{"compound": "In dangling bond (back-bonded to two P and one O) near the HfO₂/In-terminated InP(001) interface", "system": "0.9 Å into the InP from interface 2, the lower cation-terminated (001) face of InP against HfO2, total charge +1, reaction: In-H + H on an anion → bare In + H2", "method": "HISS + transition-state theory with a kT/h prefactor", "remark": "one path at one site in one model; not checked against measurements", "log10(k_rev/s⁻¹) with zero-point energy correction at 125 °C": 3.1, "log10(k_rev/s⁻¹) with zero-point energy correction at 400 °C": 7.3}
{"compound": "gaseous HfH3", "system": "name: hafnium trihydride", "method": "ωB97M-V without VV10//ωB97X-D3(BJ)", "remark": "not checked against measurements", "static electronic polarizability (αxx + αyy + αzz)/3 [Å^3]": 8.48}
{"compound": "gas-phase dissociative electron attachment e⁻ + MoO(acac) → Mo(acac) + O⁻", "system": "acac: acetylacetonato", "method": "r2SCAN-D4//ωB97X-D3(BJ)", "remark": "not checked against measurements; a ground state's spin is unsure", "0 K thermochemical threshold energy [eV]": 5.81}
{"compound": "gaseous Sr(O2CH)2", "system": "name: bis(formato)strontium", "method": "B2GP-PLYP-D3(BJ)//ωB97X-D3(BJ)", "remark": "not checked against measurements", "ionisation energy (vertical) [eV]": 10.22, "adiabatic ionisation energy to the rearranged cation [eV]": 9.65, "EA (adiabatic) [eV]": 0.43, "anion vertical detachment energy [eV]": 0.72}
{"compound": "hexagonal TiB₂", "space_group": "P6/mmm, No. 191", "system": "vacancy-mediated migration of ruthenium, on the Ti sublattice, in a pair with one Ti vacancy", "method": "RPBE on r2SCAN geometries", "remark": "not checked against measurements; activation energies built on it missed their lab check", "in-plane migration barrier, (001) plane [eV]": 5.48, "upper bound on the 3D migration barrier [eV]": 8.53, "highest transition-state energy among the impurity hops, referenced to the ground-state impurity–vacancy complex [eV]": 5.15}
{"compound": "wurtzite AlN co-doped with Ca (12.5% of cation sites) and Hf (12.5% of cation sites)", "system": "relaxed lattice parameters and positions (zero stress), one Al₃₆Ca₆Hf₆N₄₈ SQS, no configurational averaging", "method": "r2SCAN+rVV10", "remark": "this method missed its lab check", "piezoelectric coupling coefficient kt^2 [%]": 13.1}
{"compound": "O-deficient site (V_O) with added S close to the a-Al₂O₃/a-In₃GaZn₂O₈ interface", "system": "distance from interface 1 into the amorphous In₃GaZn₂O₈: 0.4 Å", "method": "hybrid DFT (HSE06)", "remark": "one site in one model; the passivant doesn't stay bonded at the defect", "net spin moment of the cell at charge +4 [Bohr magnetons]": 0.00, "length of the shortest bond formed by the S atom, with O, charge state +4 [Å]": 1.584, "atomic charge of S in the intrinsic atomic orbital basis, charge state +4 [e]": 0.83}
{"compound": "hydrogen-passivated silicon (001) surface with 2×1 periodicity", "system": "reaction SnH4(g) + H* → SnH3* + H2(g) (exchange with a surface group; the two bonds swap partners) at a surface Ge atom next to Ge, 2.36 nm² simulation cell", "method": "RPBE//r2SCAN+rVV10", "remark": "not checked against measurements", "energy of adsorption before reaction, with negative values for bound states [eV]": 0.21, "ΔE_rxn from the separated reactants to the separated products [eV]": -0.41, "energy change from separated reactants to products still adsorbed on the surface [eV]": -0.25, "desorption energy of the gaseous product [eV]": -0.16}
{"compound": "2H-WSe₂", "space_group": "P6₃/mmc, No. 194", "system": "Naᵢ center", "method": "r2SCAN+rVV10", "Bader charge on Na for defect charge state q = +1 [e]": 0.83}
{"compound": "non-crystalline In–Ga–Zn oxide with [In]:[Ga]:[Zn] = 3:1:2", "system": "O atom (bonded to 2 In and 2 Zn at 1.93 to 2.14 Å), no defects, quench #5", "method": "LAK on r2SCAN geometries", "remark": "such values missed their lab check; a learned potential made the glass", "C_Q(¹⁷O) [MHz]": 2.03}
{"compound": "aqueous cleavage of the Si-O bond of SiF3-OSO2OH (a cluster model of SiO2 in sulfuric acid) by F⁻", "system": "explicit solvation by 3 further H2O, 1 mol dm⁻³ etchant, by an associative mechanism", "method": "PBE0-D3(BJ)/SMD//B3LYP-D4", "remark": "this method missed its lab check", "Gibbs free energy of the fourth transition state (Si-O bond cleavage) relative to the separated reactants at 25 °C [kJ mol⁻¹]": -102.8, "G_rel of the product complex (25 °C, reference: infinitely separated reactants) [kJ mol⁻¹]": -135.4}
{"compound": "PF + H channel of gas-phase PHF dissociation", "method": "PBE0-D3(BJ)//ωB97X-D3(BJ)", "remark": "not checked against measurements", "BDE(0 K) [eV]": 3.00}
{"compound": "nitrogen substituting for oxygen in amorphous indium gallium zinc oxide (In:Ga:Zn = 3:2:1)", "system": "at an O site originally bonded to Ga at 1.88 Å, Zn at 2.15 Å, In at 2.17 Å, Ga at 2.25 Å", "method": "HISS", "remark": "a learned potential made the glass; not checked against measurements, and a related check on crystals missed; a single hole may be bound too weakly; one site in one model", "defect correlation energy U_eff [eV]": 0.42}
{"compound": "the reaction (EtCp)* → cyclo[C(CHCH3)CHCHCHCH]* + H* on Si-terminated IrSi(011) (axes b < a < c)", "method": "harmonic transition-state theory on RPBE//rev-vdW-DF2", "200 °C forward rate constant, log10(k/s⁻¹)": 5.7, "300 °C forward rate constant, log10(k/s⁻¹)": 6.9, "400 °C forward rate constant, log10(k/s⁻¹)": 7.8, "log10 of the backward rate constant in site⁻¹ s⁻¹ at 300 °C and unit coverages": 8.2}
{"compound": "gas-phase reaction AlCl2(NEt2) → AlHCl2 + EtN=CHMe", "method": "ωB97M-V//PBE0-D3(BJ)", "remark": "not checked against measurements", "heat of reaction at 298 K (ΔH, negative if exothermic) [kJ mol⁻¹]": 161.6, "reaction Gibbs free energy at 298 K and 1 bar [kJ mol⁻¹]": 108, "reaction Gibbs free energy at 500 K and 1 bar [kJ mol⁻¹]": 68, "reaction Gibbs free energy at 700 K and 1 bar [kJ mol⁻¹]": 29}
{"compound": "shorted capacitor of monoclinic (P21/c) Hf0.5Zr0.5O2 (001) between Ti-ended TiN(111) electrodes", "system": "8 cation planes thick, ordered alloy, clamped to the polar phase's lattice, twofold axis a along the polar phase's long axis, rock-salt TiN strained to fit the film, abrupt single-domain model, at the narrower of its two interfaces", "method": "r2SCAN+rVV10", "remark": "not checked against measurements; the film reconstructed here", "density of atomic contacts across the interface between film-side O and electrode-side Ti [per nm²]": 22.7, "length of the shortest contact between oxygen in the film and titanium in the electrode [Å]": 2.03, "mean contact distance d(O_film–Ti_electrode) [Å]": 2.17, "density of atomic contacts across the interface between film-side Hf and electrode-side Ti [per nm²]": 11.4, "length of the shortest contact between hafnium in the film and titanium in the electrode [Å]": 2.87, "mean contact distance d(Hf_film–Ti_electrode) [Å]": 3.14}